| compound | system | method | remark | Rice-Wang change in the work of separation per solute atom (negative if embrittling) (solute left where the cleavage finds it) [eV] |
|---|---|---|---|---|
| In at the Σ9 (221)[1-10] symmetric tilt grain boundary in bcc Mo | one solute atom per 0.89 nm² | GGA-PBEsol | only its sign in r2SCAN was checked against measurements | -1.02 |